Calculated properties

Cs$_{2}$PdPu$_{3}$O$_{12}$ (R$\bar{3}$); r2SCAN+U; electrons per atom (filled shells, Pu 5f): 4.8; band centre from the valence band top (filled shells, Pu 5f): -2.00 eV; electrons per atom (filled shells, O 2p): 4.5; band centre from the valence band top (filled shells, O 2p): -2.76 eV
CaVF$_{6}$ (C2/m); r2SCAN+U; electrons per atom (filled shells, V 3d): 2.7; band centre from the valence band top (filled shells, V 3d): -4.20 eV; electrons per atom (filled shells, F 2p): 5.6; band centre from the valence band top (filled shells, F 2p): -4.03 eV